Formula; Space group; Case; experiment; Theory; Remark; Result
Ba2GaTaO6; P4/mmm; -; -; r2SCAN; -; "GH 105.1 GPa; modulus of elasticity (Hill average) 259.8 GPa; elastic stiffness coefficient c11 331.6 GPa; elastic stiffness coefficient c12 107.8 GPa; elastic stiffness coefficient c13 103.0 GPa"
Cu₂O; Pn-3m; +3% strain along the [110] axis, no transverse cell relaxation; unstrained Cu2O (cuprite, Pn-3m): band gap 2.06 eV; mBJ; -; theoretical E_gap 0.7 eV
Hf3Nb3Pd2; Immm; -; -; r2SCAN; -; "density of states N(E) averaged over approximately EF ± 0.4 eV 0.827 states/eV per atom; highest Γ-point phonon frequency of the simulation cell 216.3 cm^-1"
Sc3CoNi2; P4/mmm; -; -; LDA; -; magnetic moment per atom 0.0 μB/atom
MoGaSb; I4mm; -; -; AM05; -; cell volume per atom 17 Å³ per atom
Cd₆Si₂N; Fm-3m; -; -; PET-OMAD-S (machine-learned potential); without LO-TO splitting; highest Γ-point phonon frequency 347 cm^-1
Cd₂SrO₃; P-3m1; -; -; LDA; -; ΔEf -1.9 eV per atom
TaVGe; I4/mmm; -; -; LDA (VWN); doubtful: it includes the strain energy of another functional's geometry; structural energy difference relative to the P4/nmm form 14.15 meV/atom